Computed values

K2CdTiO4 (I-4, tetragonal)
functional: PBEsol+DMFT
largest long-lived d-shell local moment in the paramagnetic state: 0.038 μ_B
largest instantaneous d-shell moment m_inst: 1.222 μ_B

TaPt2Ni (I4/mmm)
functional: PBEsol+DMFT
largest long-lived d-shell local moment in the paramagnetic state: 0.080 μ_B
largest instantaneous d-shell moment m_inst: 1.017 μ_B
effective mass enhancement: 1.212

TiPtAu (I4mm, tetragonal)
functional: PBEsol+DMFT
largest long-lived d-shell local moment in the paramagnetic state: 0.101 μ_B
largest instantaneous d-shell moment m_inst: 1.570 μ_B
effective mass enhancement: 1.117

FeCo3N (Pm-3m), -1.2% uniaxial strain along [110]
functional: PBEsol+DMFT
largest long-lived d-shell local moment in the paramagnetic state: 2.803 μ_B
largest instantaneous d-shell moment m_inst: 2.926 μ_B

Mg2FeIr4Ge3 (P-4m2, tetragonal)
functional: PBEsol+DMFT
largest long-lived d-shell local moment in the paramagnetic state: 2.330 μ_B
largest instantaneous d-shell moment m_inst: 2.608 μ_B

CoRh2Se4 (C2/m, monoclinic), sheared by +5.4% between the [001] and [010] axes
functional: PBEsol+DMFT
largest long-lived d-shell local moment in the paramagnetic state: 0.504 μ_B
largest instantaneous d-shell moment m_inst: 1.464 μ_B
effective mass enhancement: 1.437

Ta2RuPt (Cmmm, orthorhombic)
functional: PBEsol+DMFT
largest long-lived d-shell local moment in the paramagnetic state: 0.027 μ_B
largest instantaneous d-shell moment m_inst: 1.486 μ_B
effective mass enhancement: 1.026

LaLuCu2O6 (R32, rhombohedral)
functional: PBEsol+DMFT
largest long-lived d-shell local moment in the paramagnetic state: 0.105 μ_B
largest instantaneous d-shell moment m_inst: 0.943 μ_B
effective mass enhancement: 1.319

HfTi3MoS10 (P3m1, trigonal)
functional: PBEsol+DMFT
largest long-lived d-shell local moment in the paramagnetic state: 0.188 μ_B
largest instantaneous d-shell moment m_inst: 1.833 μ_B
effective mass enhancement: 1.159

1T-vanadium disulfide
functional: PBEsol+DMFT
largest long-lived d-shell local moment in the paramagnetic state: 0.362 μ_B
largest instantaneous d-shell moment m_inst: 1.819 μ_B
effective mass enhancement: 1.358

PtMo2Se2Te4 (P-6m2, hexagonal)
functional: PBEsol+DMFT
largest long-lived d-shell local moment in the paramagnetic state: 0.000 μ_B
largest instantaneous d-shell moment m_inst: 1.790 μ_B
effective mass enhancement: 1.013

Fe2Co2Pd3 (R3m, rhombohedral)
functional: PBEsol+DMFT
largest long-lived d-shell local moment in the paramagnetic state: 2.544 μ_B
largest instantaneous d-shell moment m_inst: 2.792 μ_B

Hf3NiO (Cmcm)
functional: PBEsol+DMFT
largest long-lived d-shell local moment in the paramagnetic state: 0.042 μ_B
largest instantaneous d-shell moment m_inst: 1.064 μ_B
effective mass enhancement: 1.051

ScTiTa2O8 (P2, monoclinic)
functional: PBEsol+DMFT
largest long-lived d-shell local moment in the paramagnetic state: 0.933 μ_B
largest instantaneous d-shell moment m_inst: 1.323 μ_B

Ni2Cu7Sn3 (Imm2, orthorhombic)
functional: PBEsol+DMFT
largest long-lived d-shell local moment in the paramagnetic state: 0.045 μ_B
largest instantaneous d-shell moment m_inst: 0.927 μ_B
effective mass enhancement: 1.108

CoAl5 (P-3m1, trigonal)
functional: PBEsol+DMFT
largest long-lived d-shell local moment in the paramagnetic state: 0.365 μ_B
largest instantaneous d-shell moment m_inst: 1.425 μ_B
effective mass enhancement: 1.460

CaCoGe (P4/nmm, tetragonal), pressurized to 6 GPa
functional: PBEsol+DMFT
largest long-lived d-shell local moment in the paramagnetic state: 0.184 μ_B
largest instantaneous d-shell moment m_inst: 1.387 μ_B
effective mass enhancement: 1.240

PdCuO2 (R-3m)
functional: PBEsol+DMFT
largest long-lived d-shell local moment in the paramagnetic state: 0.663 μ_B
largest instantaneous d-shell moment m_inst: 1.104 μ_B
effective mass enhancement: 2.208

MnGeBr4 (C2/m, monoclinic), cell parameters taken from MnGeCl4
functional: PBEsol+DMFT
largest long-lived d-shell local moment in the paramagnetic state: 4.842 μ_B
largest instantaneous d-shell moment m_inst: 4.857 μ_B

Ca2IrNi3P4 (P-4m2, tetragonal), pressurized to 4 GPa
functional: PBEsol+DMFT
largest long-lived d-shell local moment in the paramagnetic state: 0.146 μ_B
largest instantaneous d-shell moment m_inst: 0.996 μ_B
effective mass enhancement: 1.161

W2VSnS8 (Imm2, orthorhombic), under biaxial strain of -1.5% in the (010) plane
functional: PBEsol+DMFT
largest long-lived d-shell local moment in the paramagnetic state: 0.952 μ_B
largest instantaneous d-shell moment m_inst: 1.941 μ_B
effective mass enhancement: 2.094

V3NiO8 (Cm, monoclinic)
functional: PBEsol+DMFT
largest long-lived d-shell local moment in the paramagnetic state: 1.757 μ_B
largest instantaneous d-shell moment m_inst: 1.833 μ_B

CsCr5Te8 (C2/m), at 0.5 GPa
functional: PBEsol+DMFT
largest long-lived d-shell local moment in the paramagnetic state: 3.420 μ_B
largest instantaneous d-shell moment m_inst: 3.624 μ_B

CrPd5Te (P4/mmm, tetragonal), pressurized to 4 GPa
functional: PBEsol+DMFT
largest long-lived d-shell local moment in the paramagnetic state: 4.386 μ_B
largest instantaneous d-shell moment m_inst: 4.466 μ_B